Simulation summary

r2SCAN+rVV10 run on Si0.5Ge0.5(100)-(2×1), with one H on each dimer atom, after adsorbing 3.3 HCl per nm², 1.23 nm² cell (remark: a rebuilt layer, which a real surface needn't reach; from a provisional projection; one random arrangement of the alloy) finished: mean ICOHP prior to modification of the retained back-bonds to Ge and Si neighbours, for surface Si later bound to 1 newly introduced H = -5.39 eV, post-modification mean ICOHP of intact back-bonds to Ge and Si at surface Si sites with 1 added H = -5.54 eV